Simulation summary

Crystal; Space group; Case; Functional; Remark; Result
Ga3AlP4; P-43m; Bi on Ga's site, an ordered alloy; r2SCAN meta-GGA; -; "unpaired-electron count n_unp at a net charge of +2 0.0; unpaired-electron count n_unp at a net charge of +1 1; unpaired-electron count n_unp at a net charge of 0 0.0; Bi site-projected magnetic moment inside the PAW augmentation sphere, defect charge +1 0.00 Bohr magnetons"
a-Ga₂O₃; -; one Kr atom, solute at rest in its lowest-energy site in one amorphous cell, centred 0.7 Å from the nearest atom of the solute-free host, minimum solute–host separation r(Kr–O) = 2.74 Å; r2SCAN+rVV10; "a learned potential made the glass; bonds of the glass change"; "krypton partial charge from Bader analysis 0.02 e; max. glass-atom displacement 2.04 Å; host strain energy 0.73 eV"
cubic ordered Mg₀.₂₅Zn₀.₇₅Se; P4̄3m, cubic; antimony-for-selenium substitution (SbSe), alloy with ordered site occupancies, growth conditions best suited to forming the defect, μ_Sb − μ_Sb(elemental) = -0.15 eV, μ_Se − μ_Se(elemental) = -1.7 eV; r2SCAN with HSE06 band edges; not checked against measurements; "formation energy in the +3 charge state with the Fermi level at the valence band maximum 0.33 eV; formation energy in the +2 charge state with the Fermi level at the valence band maximum 0.58 eV; formation energy in the +1 charge state with the Fermi level at the valence band maximum 0.79 eV; formation energy in the 0 charge state with the Fermi level at the valence band maximum 1.38 eV; formation energy in the -1 charge state with the Fermi level at the valence band maximum 2.72 eV; defect formation enthalpy with the Fermi energy at midgap 1.38 eV"
tetragonal SnO₂ (tin dioxide); P4₂/mnm, tetragonal; rutile-type structure, uniaxial tension along [001], other stresses relaxed; r2SCAN meta-GGA; "this method missed its lab check; in r2SCAN an instability sets in before the peak"; "ideal tensile strength (first maximum of the true stress) 36.0 GPa; ideal strength to Young's modulus ratio 0.109"
gas-phase addition pathway from WOF₄ + HF to W(OH)F₅; -; -; ωB97X-D3(BJ); -; "separation in the product of the hydrogen and fluorine atoms whose bond was cleaved 3.36 Å; H-F Mayer BO (cleaved bond, product) 0.00; d(W–F) of the new bond in the product 1.85 Å; BO_Mayer(W–F) of the new bond in the product 1.06; d(H–O) of the new bond in the product 0.96 Å; BO_Mayer(H–O) of the new bond in the product 0.93"
dissociation of adsorbed CH₃ into adsorbed CH₂ and H on Mo(321) with 7.2 preadsorbed CH₃ per nm²; -; slab cell with a surface area of 1.11 nm²; optB88-vdW//rev-vdW-DF2; "the same calculation in rev-vdW-DF2 missed its lab check on clean surfaces' barriers; the search may have missed a lower arrangement of the layer"; "barrier height from the adsorbed reactant to the transition state 0.50 eV; activation energy of the reverse reaction from the separately adsorbed products 0.99 eV; ΔE_TS relative to the clean surface (gas-phase reference for both) 0.21 eV"
the reaction HCOOH* → HCOO* + H* on Ru(10-15) precovered with 1.8 acac per nm²; -; 1.69 nm² cell, acac: acetylacetonate; rev-vdW-DF2; not checked against measurements; ΔE of reaction with adsorbates at infinite separation -1.16 eV
monoclinic hafnium oxide; P2₁/c, monoclinic; lanthanum-for-hafnium substitution complexed with a tin-for-hafnium substitution (LaHf–SnHf), charge 0, spin 1/2, about C1 symmetry, nucleus: O with 1 O at 2.14 Å and 3 Hf at 2.16 to 2.18 Å, with the most spin; DD-PBE0 on HSE06 geometries; -; "Fermi contact hyperfine coupling a_iso of ¹⁷O -61.3 MHz; axial component of the ¹⁷O hyperfine tensor, (A∥ − A_iso)/2 -93.1 MHz; C_Q(¹⁷O) -8.87 MHz; Voronoi spin population of the atom 0.573 electrons"